Calculated properties

With ωB97M-V//r2SCAN+rVV10, we obtain for the ligand transfer Cl* + HCOOH → HCOO* + HCl, which hands HCOO to a top Zn atom (originally bonded to 4 Cl) on δ-ZnCl2(100) surface (lateral cell area of 1.82 nm²) (remark: r2SCAN+rVV10 missed its lab check on barriers; a lower path may exist) an activation energy Ea, referenced to the adsorbed state of 1.21 eV, an ETS relative to the separated reactants of 0.74 eV, a transition-state energy relative to the adsorbed products of 0.75 eV and an effective barrier including desorption, defined as the largest rise from any state to a later state of 1.21 eV.
With PBEsol, we obtain for Ca-Si co-doped wurtzite AlN with 16.7% Ca and 16.7% Si on the cation sites ((0001) film, -2% biaxial strain, one Al32Ca8Si8N48 SQS, single-domain) (remark: the same calculation in r2SCAN+rVV10 missed its lab check; functionals disagree widely) an effective piezoelectric coefficient d33,f of a clamped film along the film normal of 2.60 pm/V.
With r2SCAN, we obtain for a silicon atom occupying a boron lattice site (SiB) in c-BAs (q = +1) (remark: such values missed their lab check, which had only other elements) a B 1s core-electron binding energy shift ΔCEBE referenced to defect-free bulk (initial-state model, mean of 11 atoms at a distance of 3.4 Å from the defect centre) of 0.47 eV.
Calculations on the reaction O-H* + Hf(NEtMe)4 → O-Hf(NEtMe)3* + HNEtMe (Hf(NEtMe)4 = tetrakis(ethylmethylamido)hafnium) at a full inhibitor layer of (dimethylamino)trimethylsilane (bound by SiMe3(NMe2) + H* → SiC3H9* + C2H7N; 2.8 per nm²) on amorphous SiO2 with 4.1×10¹⁴ OH/cm² (A = 1.45 nm², P = 10 Pa) with transition-state theory on ωB97M-V//r2SCAN+rVV10 (remark: not checked against measurements; an unconfirmed saddle; one patch of a glass that a learned potential made; the separated products may be too high; the slab has a lower form; with estimated vibrations) yield a base-10 logarithm of the per-site net rate in s⁻¹ at 150 °C, assuming no competing reactions of -17.8, a base-10 logarithm of the per-site net rate in s⁻¹ at 250 °C, assuming no competing reactions of -16.0 and a base-10 logarithm of the per-site net rate in s⁻¹ at 350 °C, assuming no competing reactions of -14.6.